Simulation summary

Ca3MgNb2N6 in P1 was studied in optB88-vdW, where its electron effective mass m* equals 0.92 m_0.